Calculated properties

Formula & Case & Theory & Remark & Result \\
\hline
monoclinic (P21/c) ZrO2 with Sr on 6.25% of the cation sites and compensating vacancies on 3.12% of the O sites & clamped to the polar phase's (001) plane at 0% biaxial strain, in its own lowest orientation, one quasi-random Zr30Sr2O62 cell & LDA & not checked against measurements & mean static k value at fixed strain 19.4; static ε^S33 in the film frame, long axis along the normal and twofold axis in the plane 16.5; mean electronic dielectric constant 5.19; ε_min^S (static, smallest principal value) 16.4; second-largest principal static permittivity at constant strain 20.6; highest principal component of the static clamped-strain permittivity 21.3 \\
the reaction H2O* + Cl* → HCl* + OH* on Ru(0001) & - & rev-vdW-DF2 & this method missed its lab check; only an estimate, as no saddle converged; the top lies below the separated reactants or products & activation energy relative to the separately adsorbed reactants 1.47 eV \\